[PW91] ordered Hf0.5Ti0.5 (space group R-3m, rhombohedral) (remark: doubtful: it includes the strain energy of another functional's geometry): formation energy from the elements = 0.13 eV per atom
[DFT (PBE)] PdAu3Cu (space group P3m1): formation energy from the elements = 0.17 eV per atom
[optB88-vdW] ordered CuSe0.5Te0.5, isolated sheet: formation energy from the elements = 0.13 eV per atom
[DFT (PBEsol)] AgIn2 (space group I4/mcm, tetragonal) (remark: doubtful: it includes the strain energy of another functional's geometry): formation energy from the elements = 0.09 eV per atom
[WC] NaAu4Bi2 (space group R-3m, rhombohedral) (remark: doubtful: it includes the strain energy of another functional's geometry): formation energy from the elements = -0.05 eV per atom
[PET-OMAD-S (machine-learned potential)] Ga3Al2BN6 (space group P3m1): formation energy from the elements = -0.84 eV per atom
[DFT (PBE)] InGaAl2Sb4 (space group P-4m2, tetragonal): formation energy from the elements = -0.14 eV per atom
[DFT-LDA] AlBAs2 (space group P-3m1): formation energy from the elements = 0.17 eV per atom
[PBE+D3(BJ)] ZrSeTe (space group P-6m2, hexagonal): formation energy from the elements = -0.97 eV per atom
[TPSS] CdInAlTe4, isolated sheet (remark: doubtful: it includes the strain energy of another functional's geometry): formation energy from the elements = -0.32 eV per atom
[rVV10] KSbSTe (space group Pmm2): formation energy from the elements = -0.48 eV per atom
[DFT (PBE)] PtNiCu4Ga4 (space group P4mm) (remark: doubtful: it includes the strain energy of another functional's geometry): formation energy from the elements = -0.12 eV per atom